Calculated properties

According to DFT-r2SCAN, AuCu3-type ScGa3 (remark: not checked against measurements) has a share of the Fermi surface area (open sheets) of 77 % and a share of the Fermi surface area (closed electron pockets) of 23 %. According to LAK on r2SCAN geometries, an O atom (neighbours Ga at 2.03 Å (which has 5 O), Zn at 2.07 Å (4 O), In at 2.13 Å (6 O), In at 2.25 Å (5 O); 2.52 Å from the defect) at an O vacancy holding two H (charge 0; as two H on metals; the missing O was bonded to 2 In and 1 Ga; nearest metals Ga at 1.8 Å, In at 2.1 Å, Zn at 3.0 Å, In at 3.2 Å and Zn at 3.4 Å) in amorphous In-Ga-Zn oxide (In:Ga:Zn = 5:1:6) (remark: such values missed their lab check; a learned potential made the glass; includes a lasting rearrangement of the glass) has a quadrupole coupling C_Q of ¹⁷O of -2.05 MHz and a field-gradient asymmetry η of 0.40. At the transition-state theory on r2SCAN+rVV10 level, (cyclopentadienyl)tris(dimethylamido)hafnium adsorbed on a full inhibitor layer of benzotriazole (bound by benzotriazole + OH* → C6H4N3* + H2O; 2.1 per nm²) on amorphous SiO2 surface with an OH density of 4.1 nm⁻² (1.45 nm² periodic slab model) (remark: not checked against measurements; one patch of a glass that a learned potential made; the slab has a lower form; with estimated vibrations) shows a Arrhenius activation energy of molecular desorption (250 °C) of 0.87 eV, a log10 of the prefactor of molecular desorption in s⁻¹ (250 °C) of 19.1, a log10 of the rate constant of molecular desorption in s⁻¹ (150 °C) of 8.8, a log10 of the rate constant of molecular desorption in s⁻¹ (250 °C) of 10.8 and a log10 of the rate constant of molecular desorption in s⁻¹ (350 °C) of 12.1. At the transition-state theory on r2SCAN+rVV10 level, bis(ethylcyclopentadienyl)ruthenium adsorbed on a full inhibitor layer of 3-hexyne (bound by hexyne + H* → C6H11*; 3.0 per nm²), less one molecule per cell, on hydroxylated m-ZrO2(-111) slab carrying 4.5 bridging OH per nm² (A = 1.33 nm², P = 10 Pa) (remark: not checked against measurements; the reference layer relaxed to a lower form; with estimated vibrations) shows a log10 of the equilibrium fractional coverage by the intact molecule, ignoring reactions (250 °C) of -7.5. At the detailed balance with unit sticking on rev-vdW-DF2 level, AlI on the Al/Ni-terminated (110) surface of NiAl (remark: this method missed its lab check on binding energies) shows a log10 of the desorption rate constant in s⁻¹ (200 °C) of -8.8, a log10 of the desorption rate constant in s⁻¹ (300 °C) of -4.4 and a log10 of the desorption rate constant in s⁻¹ (400 °C) of -1.4. According to rev-vdW-DF2, the reaction Mo(CH2CHCH2)Cp(CO)2* + O* → MoCp(CO)2* + CH2CH(CH2)O* on Mo(321) (remark: this method puts whole depositions too far uphill) has a reaction energy (each species adsorbed separately) of 0.54 eV. At the transition-state theory on HSE06-D3(BJ)//r2SCAN+rVV10 level, the reaction N-H* + MoF6 → N-MoF5* + HF on amorphous Si3N4 surface with 4.3 NH2 nm⁻² and 4.3 NH nm⁻² (A = 1.16 nm², P = 10 Pa) (remark: r2SCAN+rVV10 missed its lab check on sticking probabilities; a lower path may exist; its edge-sharing tetrahedra may be unusually reactive; one patch of a glass that a learned potential made; the slab has a lower form) shows a log10 of the net rate per site in s⁻¹, ignoring competing reactions (150 °C) of 4.2, a log10 of the net rate per site in s⁻¹, ignoring competing reactions (250 °C) of 3.5, a log10 of the net rate per site in s⁻¹, ignoring competing reactions (350 °C) of 2.8 and a log10 of the net rate per site in s⁻¹, ignoring competing reactions (450 °C) of 2.3. At the PBEsol ΔSCF on r2SCAN+rVV10 geometries level, a Hf atom (bonded to 4 I, and to 3 O of the surface) of intact adsorbed HfI4 on bare (0001) surface of α-Al2O3 (surface coverage 0.73 nm⁻²) (remark: not checked against measurements; at best metastable, as a reacted form is lower; less sure for a transition metal in a compound) shows a core-level Hf 4f7/2 binding-energy shift (relative to Hf bonded to 4 I in gaseous HfI4) of -0.89 eV. According to ωB97M-V/C-PCM//B3LYP-D4, the aqueous-phase reaction between H2O and SiHF2(OH) forming SiF2(OH)2 and H2 (1 M undissociated species in pure water, implicit solvent only) (remark: checked against only a few measurements) has a Gibbs energy of reaction at 25 °C of -93.7 kJ/mol. According to PBE0-D3(BJ)/SMD//B3LYP-D4, the wet-etch step in which HF in water breaks the Si-C bond of the SiC or SiCO model cluster Si(OH)3-CH2SiH3 (no further explicit waters, etchant at 1 mol/L, associative path) (remark: this method missed its lab check) has a Gibbs energy of the reactant complex relative to the separated reactants (25 °C) of 1.2 kJ/mol, a Gibbs energy of the first transition state relative to the separated reactants (Si-F forms and H transfer, 25 °C) of 100.1 kJ/mol, a Gibbs energy of the intermediate relative to the separated reactants (adduct, 25 °C) of 55.6 kJ/mol, a Gibbs energy of the second transition state relative to the separated reactants (Si-C breaks and H transfer, 25 °C) of 151.3 kJ/mol and a Gibbs energy of the product complex relative to the separated reactants (25 °C) of -96.1 kJ/mol. According to HSE06 ΔSCF on r2SCAN geometries, S on O's site next to a vacancy of O in monoclinic HfO2 (P21/c) (charge +2, on the O site with 3 Hf at 2.04 to 2.14 Å, atom: O with 4 Hf at 2.12 to 2.33 Å, 2.3 Å from the defect) (remark: such values missed their lab check) has a core-level O 1s binding-energy shift (relative to the same site in the perfect crystal) of 0.83 eV and a core-level O 1s binding-energy shift (relative to the mean over O's sites in the perfect crystal) of 1.09 eV. At the r2SCAN+rVV10 level, Ca-doped m-ZrO2 (P21/c), 3.12 cat% Ca, with 1.56% compensating O vacancies (coherent with the (111) plane of the polar phase at +2% biaxial strain, in its own most stable orientation, one SQS supercell (Zr31CaO63)) shows an effective coordination number of Ca of 5.9, a mean bond length of Ca of 2.283 Å, an effective coordination number of Zr of 6.6, a mean bond length of Zr of 2.138 Å, an effective coordination number of O of 3.4 and a mean bond length of O of 2.137 Å. At the r2SCAN ΔSCF on r2SCAN+rVV10 geometries level, a Zn atom (in CH3Zn; bonded to C, and to 3 Rh of the surface) of reacted ZnMe2 (split into CH3Zn (on Rh) and CH3 (on Rh)) on clean Rh(111) surface (surface coverage 1.01 nm⁻²) (remark: its lab check passed, but had no case like this; its calibration, in a metal, may not carry over; other products may be lower) shows a core-level Zn 2p3/2 binding energy (from the Fermi level, calibrated to one measured line) of 1020.75 eV. At the r2SCAN+rVV10 level, a normally bonded Si-Si pair near the interface between SiO2 and the (001) face of Si0.75Ge0.25 constrained to the Si in-plane lattice parameter (1.6 Å into the Si0.75Ge0.25 from interface 1, total charge 0, reaction: Si-Si + HF → Si-F + H-Si) (remark: one path at one site in one model; not checked against measurements) shows a forward barrier of 1.94 eV. At the DFT-r2SCAN level, an O atom (neighbours Ga at 1.83 Å (which has 3 O), Zn at 1.95 Å (4 O), Zn at 1.97 Å (4 O); 2.77 Å from the defect) at an O vacancy (charge +1; the missing O was bonded to 1 In, 1 Ga and 2 Zn; nearest metals Ga at 1.9 Å, Zn at 1.9 Å, In at 2.1 Å, Zn at 2.4 Å and In at 3.3 Å) in amorphous oxide with a metal composition of In:Ga:Zn = 1:1:2 (remark: a learned potential made the glass; it may ionize in a larger cell; this form is never the stable one in HSE06) shows a net s spin on the atom (in its PAW sphere) of 0.005 electrons and a net p spin on the atom (in its PAW sphere) of 0.057 electrons. According to DFT-r2SCAN, Al_i in amorphous MgSiO3 (charge: +3, configurational average over supercells) (remark: not checked against measurements; a learned potential made the glass; a lower path may be missing) has a barrier to migrate 10 Å from its lowest site of 4.05 eV.